Computed values

DFT-PBEsol gives randomly distributed Ti_Si substitutional defects in TiSi2 (titanium disilicide) [Cmcm] (12.1 defects per 100 lattice sites, i.e. 18% of the Si sublattice) (remark: a cell changed shape, which a film might not allow) an atomic RMSD from ideal lattice sites of 0.25 Å and a largest principal strain against the perfect crystal at equal volume (in any cell, uncertain by up to 2 points) of 4.4 %.

ωB97X-D3(BJ) gives gaseous Te(OH)2⁺ (doublet, cation of: dihydroxotellurium) a charge on the Te atom from Hirshfeld population analysis (HPA) of 0.95 e, a lowest Hirshfeld charge on a single hydroxo ligand of 0.01 e, a highest sum of O and H Hirshfeld charges within one hydroxo ligand of 0.03 e, a net Hirshfeld spin population at the Te site of 0.76, a minimum Hirshfeld N_α − N_β for one hydroxo ligand of 0.12 and a max. Hirshfeld spin on one OH ligand of 0.13.

DFT-r2SCAN gives the Zr(Hf)–N(i) center in monoclinic hafnium(IV) oxide (charge +3, C1 symmetry, local vibrational mode: the 2nd highest of 2) (remark: its lab check passed, but had no case like this; the structure may be metastable in r2SCAN; may lie within the host's longitudinal optical band) a ν_harm of 854 cm-1, a harmonic vibrational frequency (96-site supercell, single k-point) of 856 cm-1, a harmonic frequency ω with nitrogen-15 substituted for the defect's nitrogen-14 atom of 842 cm-1 and a ¹⁸O-labelled mode wavenumber in the harmonic approximation (label replacing one ¹⁶O at 1.39 Å from the N of the defect) of 845 cm-1.

scalar-relativistic r2SCAN gives a free pair of neutral aluminum and niobium atoms (zero of energy at infinitely separated atoms, lowest electronic state obtained) (remark: not checked against measurements) a two-body interaction energy at 1.1 Å separation of 68.27 eV, a two-body interaction energy at 1.2 Å separation of 44.30 eV, a two-body interaction energy at 1.3 Å separation of 28.84 eV, a two-body interaction energy at 1.4 Å separation of 18.91 eV, a two-body interaction energy at 1.5 Å separation of 12.13 eV and a two-body interaction energy at 1.6 Å separation of 7.615 eV.

HISS gives the Os(Ga) defect in InGaZnO4 (indium gallium zinc oxide) [P2/m] (ordered-cation model, N↑ − N↓ equivalent to 2 μB at q = +3 and 1 μB at q = +2) (remark: this method missed its lab check) a (3+/2+) defect level above the top of the valence band of 1.40 eV and a (3+/2+) defect level below the bottom of the conduction band of 2.64 eV.

a collision-limit estimate on ωB97M(2)//PBE0-D3(BJ) gives the gas-phase reaction SeMe(OtBu) → SeMe + OtBu (remark: not checked against measurements) an upper bound on log10(k∞/s⁻¹) at 200 °C of -7.2, an upper bound on log10(k∞/s⁻¹) at 300 °C of -2.7 and an upper bound on log10(k∞/s⁻¹) at 400 °C of 0.5.

ωB97M-V//PBE0-D3(BJ) predicts that the gas-phase reaction CH3C(NH)NH2 → CH2C(NH)NH2 + H (remark: not checked against measurements) has a molar reaction enthalpy at 298 K of 400.7 kJ mol⁻¹.

harmonic transition-state theory on r2SCAN+rVV10//rev-vdW-DF2 predicts that the loss of one H atom from adsorbed CH3C(CH2)OH to the Rh(111) surface, leaving CH3C(CH)OH* and H* (remark: the same calculation in rev-vdW-DF2 missed its lab check on barriers; the slab's lower magnetic state isn't used) has a lg(k_fwd/s⁻¹) at 200 °C of 10.9, a lg(k_fwd/s⁻¹) at 300 °C of 11.3, a lg(k_fwd/s⁻¹) at 400 °C of 11.6, a log₁₀(k_−1/s⁻¹), reverse step, per site with θ = 1 for each reacting adsorbate, T = 300 °C of 7.7 and a log10 of the reactive sticking coefficient at 300 °C of 0.0.

DFT-r2SCAN predicts that W (wolfram) [Im-3m] (under equibiaxial tensile strain in the (111) plane, relaxed along the normal) has a separation r(W–W) of the neighboring atoms pulled apart most when biaxially strained by 10% of 2.973 Å.

PBE0-D3(BJ)/SMD//B3LYP-D4 gives the aqueous cleavage of the Si-N bond of Si(NHSiH3)3-NH2 (a cluster model of silicon nitride) by H2SO4 (3 further explicit waters, etchant at 1 mol/L, its parts already together, associative path) (remark: this method missed its lab check) a Gibbs free energy of the reactant complex relative to the separated reactants at 25 °C of -38.4 kJ mol⁻¹, a relative free energy ΔG of the adduct IM1 at 25 °C (separated reactants taken as zero) of -14.5 kJ mol⁻¹, a TS2 free energy vs. free reactants (2 H transfers, 25 °C) of -8.6 kJ mol⁻¹, a Gibbs free energy of the second intermediate (adduct) relative to the separated reactants at 25 °C of -38.3 kJ mol⁻¹, a TS3 free energy vs. free reactants (Si-N bond rupture, 25 °C) of -12.4 kJ mol⁻¹ and a Gibbs energy ΔG of the post-reactive complex relative to the reactants at infinite separation (25 °C) of -89.2 kJ mol⁻¹.

r2SCAN+rVV10//rev-vdW-DF2 predicts that the reaction Sc(N(CH3)2)3(g) + 3 Al(C2H5)3(g) → Al3Sc(s) + 3 CH3NCH2(g) + 9 C2H4(g) + 6 H2(g) (remark: this method missed its lab check, putting depositions too far uphill) has a reaction energy without zero-point or thermal corrections of 11.88 eV, a reaction free energy at 200 °C with each gas at 1 bar of 1.52 eV, a reaction free energy at 300 °C with each gas at 1 bar of -0.28 eV and a reaction free energy at 400 °C with each gas at 1 bar of -2.07 eV.

r2SCAN-D4//ωB97X-D3(BJ) gives dissociative electron ionisation of an isolated CHClI2 molecule into CHI2⁺, atomic chlorine and 2 outgoing electrons a thermochemical reaction threshold ΔE(0 K) of 10.74 eV.